According to PBE0-D3(BJ)//ωB97X-D3(BJ), the gas-phase dissociative ionization e⁻ + NbF4(NEtMe) → NbF3(NEtMe) + F⁺ + 2 e⁻ (remark: not checked against measurements) has a minimum energy thermochemically required for the reaction at 0 K of 22.57 eV. According to r2SCAN+rVV10, an individual Cl atom on the (10-10) surface of Ru (remark: not checked against measurements; the slab's magnetism may be an artefact) has an adatom adsorption energy, E_ads = E(slab+atom) − E(slab) − E(atom) of -4.117 eV. According to RPBE ΔSCF on r2SCAN+rVV10 geometries, a Cl atom (bonded to 3 Mo of the surface) of reacted WCl5 (split into Cl4W (on Mo and O) and Cl (on Mo)) on Mo(110)-(2×1) with 0.5 ML of O in threefold hollow sites (coverage 0.89 per nm²) (remark: its lab check passed, but had no case like this; other products may be lower) has a Cl 2p3/2 core-level binding energy (CLBE, Fermi-level reference, aligned to one measured peak) of 198.94 eV. At the BEEF-vdW on rev-vdW-DF2 geometries level, an ordered monolayer of the amine C18H39N (R-NH2 → RNH2*, R = octadecyl) on bare CoSi2(111), ending in a Si-Co-Si trilayer (remark: this kind of calculation missed its lab check; at one density or more, not every molecule is bonded to the surface) shows an optimal packing density among 3.28, 4.1 and 5.47 (lowest energy per molecule) of 3.28 molecules/nm². At the r2SCAN ΔSCF level, an O atom (of a hydroxyl; neighbours In at 2.10 Å (which has 6 O), Zn at 2.11 Å (4 O), Zn at 2.43 Å (5 O); H at 0.968 Å; 0.97 Å from the defect) at interstitial H (charge +1; as a hydroxyl; nearest metals Zn at 2.5 Å, In at 2.6 Å, Zn at 2.6 Å, Zn at 2.6 Å and In at 3.0 Å) in amorphous InZnO_x (In/Zn = 1/2) (remark: a learned potential made the glass; includes a lasting rearrangement of the glass; without the cell's charged background, about 0.2 eV higher per unit of positive charge) shows an O 1s core-level binding energy shift relative to the O average in the defect-free film of 1.37 eV. According to r2SCAN molecular dynamics, the recoil ejection of H from the surface of Si(110), with one H on each top Si atom, then modified (added HF: 4.8 per nm²) (kick along the outward normal to the H atom, which has 1 H-Si bond to the surface and lies 0.05 Å below the highest atom, 1.25 nm² cell at 0 K) (remark: this method missed its lab check on differences between elements' cohesive energies; from the kinematics of one elastic head-on hit from behind, so not a sputtering threshold) has an incident He ion energy E_i at which T_max reaches the recoil threshold of 6.57 eV, an incident Ne ion energy E_i at which T_max reaches the recoil threshold of 23.3 eV, an incident Ar ion energy E_i at which T_max reaches the recoil threshold of 44.0 eV, an incident Kr ion energy E_i at which T_max reaches the recoil threshold of 89.9 eV, an incident Xe ion energy E_i at which T_max reaches the recoil threshold of 140 eV and a minimum electron kinetic energy needed to reach the recoil threshold of 1.94 keV. According to ωB97M-V//ωB97X-D3(BJ), the gas-phase dissociation TaO(OH)(OtBu)2 → TaO(OH)(OtBu) + OtBu (remark: not checked against measurements) has a bond dissociation energy at 0 K of 5.18 eV. According to rev-vdW-DF2, the step in which adsorbed Hf(NH2)Br3 and adsorbed H react to give adsorbed Hf(NH2)Br2 and adsorbed HBr on Hf/N-terminated HfN(100) (remark: a lower path, on which other bonds change too, may exist; freeing the products takes more than this barrier; a reactant or product has no intact minimum) has a breaking Hf-Br bond distance at the TS of 3.45 Å, a transition-state Br–H distance for the bond being formed of 1.62 Å, a modulus of the imaginary harmonic frequency of the transition structure on a rigid slab of 68 cm-1, a net atomic Bader charges summed over the adsorbate in the transition state of -0.83 e and a ZPE(TS) − ZPE(reactant state) of -0.05 eV. At the r2SCAN ΔSCF on r2SCAN+rVV10 geometries level, an O atom (in CH3O3Zn; bonded to C, O and Zn) of the adsorbed product of the step O-ZnMe* + O3 → O-Zn(OOOMe)* (earlier: ZnMe2 binds at O-H and loses Me as CH4) on α-cristobalite SiO2(101) slab with single (Q3) silanols at a coverage of 4.9 nm⁻² (coverage 0.61 per nm²) (remark: its lab check passed, but had no case like this; the product may have lower forms) shows an O 1s core-level shift excluding final-state screening, relative to the same line of the substrate of 2.26 eV. According to r2SCAN+rVV10, the band of the antisymmetric C-H stretch of CH3 bonded to N (mixed with the antisymmetric C-H stretch of CH3 bonded to C; the higher in wavenumber of 2 such; 2 modes per cell) at the reacting site after the step N-H* + Mo(NtBu)2(NMe2)2 → N-Mo(NtBu)2(NMe2)* + HNMe2 on β-Si3N4(0001) with surface densities of 6.0 nm⁻² for NH2 and 6.0 nm⁻² for NH (1.5 nm² cell) (remark: such values missed their lab check in r2SCAN+rVV10; the product may have lower forms) has an intensity-weighted harmonic frequency ΣI_iω_i/ΣI_i of 3087 cm-1, a band position with Morse anharmonic correction of 2951 cm-1 and a harmonic frequency with H replaced by D of 2282 cm-1. At the r²SCAN level, Si on C's site near the interface of nitrided SiO2 on the polar faces of 4H-SiC (5.8 Å into the 4H-SiC from interface 2, the C face, (000-1), of 4H-SiC against nitrided SiO2, at a site bonded to 4 Si) (remark: one site in one model; the same calculation in HSE06 missed its lab check) shows an effective correlation energy U (negative for negative-U behavior), charge state +1 of 0.43 eV. According to LDA on r2SCAN+rVV10 geometries, a zero-bias MIM junction of FE ZrO2(001) (Pca2_1) with Mo(110) on both sides (8 cation planes thick, bcc Mo strained to fit the film, abrupt single-domain model, polarization counted from cubic fluorite, with 1 O removed for each outermost cation at its top interface, polarized toward the top interface) (remark: not checked against measurements; a band edge may be pinned at the Fermi level) has an electric field across the film thickness (negative when opposing the polarisation) of -4.0 MV/cm. According to rev-vdW-DF2, the reaction Mo((CH3)3CN)2(N(CH3)2)2* → Mo((CH3)3CN)2(N(CH3)2)* + N(CH3)2* on Si-terminated tetragonal MoSi2(112) precovered with 4.8 H per nm² (1.65 nm² cell) has a breaking Mo-N bond distance at the TS of 3.60 Å, a modulus of the imaginary harmonic frequency of the transition structure on a rigid slab of 76 cm-1, a net atomic Bader charges summed over the adsorbate in the transition state of -0.90 e and a ZPE(TS) − ZPE(reactant state) of -0.04 eV. According to HSE06 on r2SCAN+rVV10 geometries, (Ca, Si)-codoped w-Al0.75Sc0.25N with Ca on 4.17% and Si on 4.17% of cation sites (stress-free, one quasi-random Al32Sc12Si2Ca2N48 cell, uniform polarization reversal through the layered hexagonal structure) (remark: not checked against measurements) has a polarisation switching barrier of 136.4 meV per formula unit. According to G0W0@ωB97X-D3(BJ)//ωB97X-D3(BJ), gaseous InH2(iPr) (name: dihydrido(isopropyl)indium) (remark: not checked against measurements) has an E_B of occupied level 2 (numbered from the HOMO, degenerate levels grouped) of 10.3 eV, an E_B of occupied level 3 (numbered from the HOMO, degenerate levels grouped) of 12.1 eV, an E_B of occupied level 4 (numbered from the HOMO, degenerate levels grouped) of 12.2 eV, an E_B of occupied level 5 (numbered from the HOMO, degenerate levels grouped) of 13.5 eV, an E_B of occupied level 6 (numbered from the HOMO, degenerate levels grouped) of 13.7 eV and an E_B of occupied level 7 (numbered from the HOMO, degenerate levels grouped) of 14.1 eV. According to r²SCAN, CoAl (Pm-3m) (in tension along [110], other stresses relaxed) (remark: run without spin, though a magnetic state lies lower at the highest stress; past the first instability in r2SCAN) has an elastic strain energy per atom under a tensile strain of 12.5% of 154.5 meV per atom, an elastic strain energy per atom under a tensile strain of 15% of 211.1 meV per atom, an elastic strain energy per atom under a tensile strain of 17.5% of 272.1 meV per atom, an elastic strain energy per atom under a tensile strain of 20% of 336.2 meV per atom, an elastic strain energy per atom under a tensile strain of 22.5% of 402.1 meV per atom and an elastic strain energy per atom under a tensile strain of 25% of 468.5 meV per atom. At the PBE0-D3(BJ)//ωB97X-D3(BJ) level, the gas-phase dissociative ionization e⁻ + CrO2(NEtMe)2 → CrO(NEtMe)2⁺ + O + 2 e⁻ (remark: not checked against measurements; the double hybrid and the other functionals disagree) shows a minimum energy thermochemically required for the reaction at 0 K of 11.62 eV. According to harmonic transition-state theory on RPBE//rev-vdW-DF2, the reaction SiH3Cl* → SiH3* + Cl* on Ni-terminated δ-Ni2Si(100) (axes b < a < c) precovered with 5.7 CO per nm² (1.05 nm² cell) (remark: the layer rearranges into a higher form than its reference, and a lower one may exist; the barrier may be too high, as the path starts above the reactants' lowest state; no saddle was found on the path) has a 300 °C reverse rate constant per site at unit coverages, log10(k/s⁻¹) of 4.6. At the PBE0-D3(BJ)//ωB97X-D3(BJ) level, dissociative electron ionization of gas-phase Co(CO)2(NO)(thf) in which the charge goes to the released oxolane, with neutral Co(CO)2(NO) and 2 outgoing electrons (thf: tetrahydrofuran) (remark: not checked against measurements) shows a minimum energy thermochemically required for the reaction at 0 K of 9.79 eV. At the HSE level, a substitutional Hg impurity at the Ga site (Hg_Ga) in cubic gallium(III) phosphide (charge 0, spin 1/2, about Cs symmetry, nucleus: P with 4 Ga at 2.35 to 2.37 Å, 3.76 Å from the atom with the most spin) (remark: probably depends on the cell's size; sensitive to the k-mesh) shows a Voronoi spin population of the atom of 0.030 electrons, an atomic s spin population ρ_s (PAW sphere) of 0.001 electrons and a p-orbital spin population in the atom's PAW sphere of 0.020 electrons. According to r2SCAN+rVV10, the etch step (*Ge)2(*GeH)Ge(SH) + H2O(g) → (*Ge)2Ge(OH)(SH) + *GeH2 (H2O breaking the Ge-Ge dimer bond) on SH/H-terminated Ge(100)-(2×1), one SH and one H per dimer, with the SH groups all on one side of the row (at a site where one Ge atom starts bonded to S at 2.26, Ge at 2.45, Ge at 2.46, Ge at 2.50 Å, 1.28 nm² cell) has a ZPE correction to the activation energy from the adsorbed state of -0.03 eV, a change in zero-point energy from the separated reactants to the transition state of 0.05 eV, a zero-point correction to the adsorption energy before reaction of 0.08 eV and a zero-point correction to ΔE_r, infinitely separated reactants to product of -0.01 eV. According to DFT-LDA, antipolar o-Hf0.5Zr0.5O2 (Pbca) with Ti substituted at 12.5% of the cation sites (clamped to the polar phase's (001) plane at +2% biaxial strain, in its own lowest orientation, one quasi-random Hf14Zr14Ti4O64 cell) (remark: not checked against measurements) has a shortest axis of the pseudocubic unit cell of 4.848 Å, a second-longest pseudocubic lattice parameter of 5.052 Å and a largest pseudocubic lattice parameter of 5.275 Å. According to ωB97X-D3(BJ), the gas-phase protolysis Al(C2H5)Cl2 + HCl → AlCl3 + C2H6 has a reaction entropy ΔS_r (298 K, 1 bar) of -12.4 J/(mol K) and a zero-point vibrational energy contribution to the heat of reaction of 12.3 kJ/mol. At the rev-vdW-DF2 level, Nb_Pd point defect in a free-standing Cairo-pentagonal PdSe2 monolayer (remark: such values missed their lab check) shows a (+/0) CTL above the VBM of 0.18 eV, a donor ionization energy (+/0) of 1.21 eV and a defect level ε(+1/0) with respect to the vacuum level of -5.42 eV.